First-principles data

vdW-DF-cx gives LaCuBi2 in P4/nmm (remark: doubtful: it includes the strain energy of another functional's geometry) an E_f of -0.6 eV/atom.
PET-OMat-S (machine-learned potential) predicts that Ir3Ga2B in Pmm2 has an E_f of -0.3 eV/atom.
GGA-PBEsol gives IrCuK2H6 in P-3m1, no. 164 an E_f of -0.3 eV/atom.
PET-OMat-S (machine-learned potential) predicts that Ta3TiRh4 in I4/mmm has an E_f of -0.5 eV/atom.
MS1 gives Ta2CO in P3m1 an E_f of -0.7 eV/atom.
GGA-PBEsol gives Ag2CuPt in P4mm, no. 99 an E_f of 0.0 eV/atom.
PBEsol+D3(BJ) predicts that Mg2Na2PAs in P4mm, no. 99 (remark: doubtful: it includes the strain energy of another functional's geometry) has an E_f of -0.6 eV/atom.
GGA-PBEsol gives Rh4As4Se3S in Cm, no. 8 an E_f of -0.6 eV/atom.
HSE gives GaNaRb2I4 in P2/m, no. 10 an E_f of -1.3 eV/atom.
r2SCAN+rVV10 predicts that BiZrY in P4/nmm, no. 129 (remark: doubtful: it includes the strain energy of another functional's geometry) has an E_f of -0.7 eV/atom.
GGA-PBEsol gives Be4Ra2AsP3 in Amm2, no. 38 an E_f of -0.7 eV/atom.
DFT-LDA gives HfAlNaO4 in I-4, no. 82 an E_f of -3.1 eV/atom.
WC gives CaTiO3 in R3c (remark: doubtful: it includes the strain energy of another functional's geometry) an E_f of -3.4 eV/atom. In experiments on CaTiO3 (perovskite, Pnma), the formation enthalpy is -1660.8 kJ/mol (298 K).
GGA-PBEsol gives Cu2Sr2GeSi in P4mm, no. 99 an E_f of -0.4 eV/atom.
BEEF-vdW predicts that Hf3Se5Te in P3m1, no. 156 has an E_f of -1.2 eV/atom.
r²SCAN predicts that GaSb in R-3m has an E_f of -0.1 eV/atom. Experiment gives GaSb (F-43m) a formation enthalpy of -41.84 kJ/mol, or -0.2168 eV/atom (298 K).
DFT-LDA gives Na2LaBiSe4 in P2/m (remark: doubtful: it includes the strain energy of another functional's geometry) an E_f of -1.2 eV/atom.
HSE gives AlInLaGe2 in P3m1, no. 156 an E_f of -0.5 eV/atom.
r2SCAN+D3(BJ)-ATM predicts that Nb2LiKO6 in R3m, no. 160 has an E_f of -2.7 eV/atom.
r2SCAN-L gives MgGeAs2 in I-42d an E_f of -0.3 eV/atom.
HSE predicts that Cu2AgPS4 in Pmn2_1, no. 31 has an E_f of -0.4 eV/atom.
GGA-PBEsol gives Pd9InSn2 in P-3m1 an E_f of -0.5 eV/atom.
GGA-PBEsol gives Al3WHf2 in R-3m, no. 166 an E_f of -0.3 eV/atom.
PET-OMat-S+D3(BJ) (machine-learned potential) predicts that Bi4Ga4CdTe in R3m, no. 160 has an E_f of 0.0 eV/atom.